Simulation summary

Formula, Symmetry, observed, Theory, Remark, Result
rh-In2O3, -, "In2O3 (phase not stated): Young's modulus = 160.03 GPa (film, 298 K, crystallised by plasma bombardment at -800 V bias, on glass, 30 nm indentation depth, nanoindentation)", DFT (LDA), -, arithmetic mean of the Voigt and Reuss shear moduli 64.45 GPa; polycrystalline Young's modulus (Hill) 172.2 GPa; C11 297.6 GPa; C12 163.2 GPa; C13 121.1 GPa; C33 209.9 GPa
orthorhombic TiAg2BaSe4, "I222, #23", -, PET-MAD-S 1.6 (machine-learned potential), -, arithmetic mean of the Voigt and Reuss shear moduli 12.90 GPa; polycrystalline Young's modulus (Hill) 34.58 GPa; Poisson's ratio from the Hill-averaged bulk and shear moduli 0.340; longitudinal wave velocity of the polycrystalline aggregate 3.121 km/s; transverse elastic wave velocity in the polycrystal 1.536 km/s; elastic-constant Debye temperature T_D 170.7 K
rhombohedral ZnCdAsI, "R3m, #160", -, PET-MAD-S 1.6 (machine-learned potential), -, arithmetic mean of the Voigt and Reuss shear moduli 12.21 GPa; polycrystalline Young's modulus (Hill) 32.10 GPa; C11 63.72 GPa; C12 35.85 GPa; C13 9.16 GPa; C33 40.87 GPa
monoclinic WZnCaSrO6, "Pc, #7", -, PET-OMAD-S (machine-learned potential), -, arithmetic mean of the Voigt and Reuss shear moduli 57.93 GPa; polycrystalline Young's modulus (Hill) 153.3 GPa; frequency of the highest optical mode at Γ in the computed cell 809.4 cm⁻¹; energy relative to the composition-weighted average of Sr2ZnWO6 and Ca2ZnWO6 in their P21/c forms 9.341 meV/atom
SnSi3O8, P2, -, SevenNet-l3i5 (machine-learned potential), -, arithmetic mean of the Voigt and Reuss shear moduli 135.9 GPa; polycrystalline Young's modulus (Hill) 341.7 GPa; frequency of the highest optical mode at Γ in the computed cell 838.0 cm⁻¹; Poisson's ratio from the Hill-averaged bulk and shear moduli 0.258; longitudinal wave velocity of the polycrystalline aggregate 9.005 km/s; transverse elastic wave velocity in the polycrystal 5.147 km/s
tetragonal ordered InSb0.5As0.25P0.25, "P-42m, #111", -, DFT-PBE, doubtful, arithmetic mean of the Voigt and Reuss shear moduli 19.12 GPa; polycrystalline Young's modulus (Hill) 50.05 GPa; Poisson's ratio from the Hill-averaged bulk and shear moduli 0.309; H_V (empirical estimate) 2.886 GPa; longitudinal wave velocity of the polycrystalline aggregate 3.639 km/s; transverse elastic wave velocity in the polycrystal 1.912 km/s
tetragonal LaSi2NbO8, "I-4m2, #119", -, MACE-MPA-0 (machine-learned potential), -, arithmetic mean of the Voigt and Reuss shear moduli 54.73 GPa; polycrystalline Young's modulus (Hill) 147.6 GPa; C11 268.4 GPa; C12 46.74 GPa; C13 122.9 GPa; C33 417.0 GPa
trigonal AlCuCaSb2, "P3m1, #156", -, MACE-MPA-0 (machine-learned potential), -, arithmetic mean of the Voigt and Reuss shear moduli 18.62 GPa; polycrystalline Young's modulus (Hill) 49.07 GPa; C11 92.02 GPa; C12 38.87 GPa; C13 26.60 GPa; C33 54.07 GPa